{"formula": "MoZr2N3", "sg": "C2/m", "xc": "r²SCAN", "lattice constant a [Å]": 12.34, "unit-cell edge length b [Å]": 3.069, "lattice constant c [Å]": 7.663}
{"formula": "Ba2Sc2O5", "sg": "Pbam", "xc": "r²SCAN", "lattice constant a [Å]": 5.967, "unit-cell edge length b [Å]": 11.81, "lattice constant c [Å]": 3.997}
{"formula": "SnPb3S4", "sg": "Amm2", "case": "substitutional bromine on the sulfur site (next to 3 Pb and 2 Sn), 1 in 12", "xc": "r2SCAN+rVV10", "lattice constant a [Å]": 8.439, "unit-cell edge length b [Å]": 4.124, "lattice constant c [Å]": 11.92, "average distance from the impurity site to the 5 nearest atoms [Å]": 3.122, "volume change per atom [%]": 2.291}
{"formula": "CdPbSe2", "sg": "R3m", "xc": "r2SCAN+rVV10", "lattice constant a [Å]": 4.207, "lattice constant c [Å]": 23.32}
{"formula": "Mn3Ti2Si", "sg": "P6_3/mmc", "xc": "GGA-PBEsol", "lattice constant a [Å]": 4.712, "lattice constant c [Å]": 7.715, "theoretical density [g/cc]": 6.461, "average nearest-neighbor distance [Å]": 2.442, "shortest nearest-neighbor distance [Å]": 2.250}
{"formula": "α-PbO2", "case": "substitutional indium on the lead site, 1 in 8", "xc": "r²SCAN", "lattice constant a [Å]": 4.963, "unit-cell edge length b [Å]": 6.038, "lattice constant c [Å]": 5.513, "average distance from the impurity site to the 6 nearest atoms [Å]": 2.162, "volume change per atom [%]": 0.379}
{"formula": "V3Cr4", "sg": "R-3", "case": "Sn substituting for V, 1 in 12", "xc": "r²SCAN", "lattice constant a [Å]": 10.88, "lattice constant c [Å]": 5.029, "average distance from the impurity site to the 8 nearest atoms [Å]": 2.612, "volume change per atom [%]": 2.327}
{"formula": "rhombohedral perovskite GaLaO3", "case": "substitutional niobium on the lanthanum site, 1 in 6", "xc": "r²SCAN", "lattice constant a [Å]": 5.474, "lattice constant c [Å]": 13.40, "average distance from the impurity site to the 3 nearest atoms [Å]": 2.186, "volume change per atom [%]": -1.400}
{"formula": "Ti3Te5", "sg": "P-1", "case": "substitutional phosphorus on the tellurium site (site 4 of 5), 1 in 20", "xc": "r²SCAN", "lattice constant a [Å]": 6.688, "unit-cell edge length b [Å]": 7.517, "lattice constant c [Å]": 9.298, "average distance from the impurity site to the 4 nearest atoms [Å]": 2.485, "volume change per atom [%]": -1.445}
{"formula": "In2NiY", "sg": "Cmcm", "case": "substitutional manganese on the nickel site, 1 in 8", "xc": "r²SCAN", "lattice constant a [Å]": 4.355, "unit-cell edge length b [Å]": 10.54, "lattice constant c [Å]": 7.271, "average distance from the impurity site to the 9 nearest atoms [Å]": 2.908, "volume change per atom [%]": 1.294}
{"formula": "TaW3MoN5", "sg": "P3m1", "xc": "r²SCAN", "lattice constant a [Å]": 2.878, "lattice constant c [Å]": 14.36}
{"formula": "wurtzite MgTe", "case": "substitutional phosphorus on the magnesium site, 1 in 24", "xc": "r²SCAN", "lattice constant a [Å]": 4.571, "lattice constant c [Å]": 7.491, "average distance from the impurity site to the 4 nearest atoms [Å]": 2.868, "volume change per atom [%]": 0.220}
{"formula": "Cu3AsS2Se2", "sg": "Fmm2", "case": "substitutional antimony on the arsenic site, 1 in 4", "xc": "r²SCAN", "lattice constant a [Å]": 7.626, "unit-cell edge length b [Å]": 7.733, "lattice constant c [Å]": 10.86, "average distance from the impurity site to the 4 nearest atoms [Å]": 2.501, "volume change per atom [%]": 1.598}
{"formula": "Ga2FeRu4Mn", "sg": "P4/mmm", "xc": "r²SCAN", "lattice constant a [Å]": 4.210, "lattice constant c [Å]": 5.957}
{"formula": "TiMo2", "sg": "Fd-3m", "case": "Mn substituting for Mo, 1 in 16", "xc": "r²SCAN", "lattice constant a [Å]": 7.344, "average distance from the impurity site to the 6 nearest atoms [Å]": 2.523, "volume change per atom [%]": -1.581}
{"formula": "CeIrAlH2", "sg": "P63/mmc", "case": "F substituting for H, 1 in 12", "xc": "GGA-PBEsol", "lattice constant a [Å]": 4.306, "lattice constant c [Å]": 8.405, "average nearest-neighbor distance at the doped site [Å]": 1.859, "volume change per atom [%]": 3.157}
{"formula": "SrAuZn2Sn", "sg": "I4mm", "xc": "r²SCAN", "lattice constant a [Å]": 4.481, "lattice constant c [Å]": 11.28}
{"formula": "Fe3O4", "sg": "I4_1/amd", "xc": "r²SCAN", "lattice constant a [Å]": 5.975, "lattice constant c [Å]": 8.445}
{"formula": "Lu2Te3", "sg": "Fddd", "xc": "HSE", "lattice constant a [Å]": 8.612, "unit-cell edge length b [Å]": 12.13, "lattice constant c [Å]": 25.70, "theoretical density [g/cc]": 7.251, "average nearest-neighbor distance [Å]": 3.019, "shortest nearest-neighbor distance [Å]": 3.016, "expt.": "density 7.8 g/cm³"}
{"formula": "ordered Cd0.5Hg0.5S", "sg": "Pna2_1", "case": "substitutional zinc on the mercury site, 1 in 8", "xc": "r²SCAN", "lattice constant a [Å]": 7.194, "unit-cell edge length b [Å]": 8.295, "lattice constant c [Å]": 6.773, "average distance from the impurity site to the 4 nearest atoms [Å]": 2.360, "volume change per atom [%]": -1.781}
{"formula": "Ni3Al2", "sg": "Fdd2", "case": "Pt substituting for Ni (site 1 of 2), 1 in 18", "xc": "r²SCAN", "lattice constant a [Å]": 8.445, "unit-cell edge length b [Å]": 11.99, "lattice constant c [Å]": 4.635, "average distance from the impurity site to the 12 nearest atoms [Å]": 2.620, "volume change per atom [%]": 1.676}
{"formula": "AgRuSc4", "sg": "P4/mmm", "case": "substitutional osmium on the ruthenium site, 1 in 4", "xc": "r²SCAN", "lattice constant a [Å]": 3.247, "lattice constant c [Å]": 11.89, "average distance from the impurity site to the 8 nearest atoms [Å]": 2.750, "volume change per atom [%]": 0.200}
{"formula": "In4GaP4As", "sg": "Imm2", "xc": "HSE", "lattice constant a [Å]": 4.135, "unit-cell edge length b [Å]": 4.135, "lattice constant c [Å]": 29.36, "theoretical density [g/cc]": 4.816, "average nearest-neighbor distance [Å]": 2.518, "shortest nearest-neighbor distance [Å]": 2.428}
{"formula": "Zn2Ni4La", "sg": "I4/mmm", "xc": "r²SCAN", "lattice constant a [Å]": 6.253, "lattice constant c [Å]": 5.065}